Calculated properties

Compound; Space group; Case; Functional; Remark; Static dielectric constant κ; measured
ZnTe; F-43m; +1% biaxial strain in the (001) plane, other dimensions held; DFT-PBE; doubtful; 12.5; unstrained ZnTe (zincblende, F-43m): static permittivity = 9.7 (300 K)
t-hafnium(IV) oxide; -; -; DFT-PBE; -; 136.7; HfO2 (phase not stated): static permittivity = 25 (bulk value)